Calculated properties

Within LDA, In₂Ga₄As₃Sb₃ (P3m1) is found to have a formation enthalpy of -0.17 eV/atom.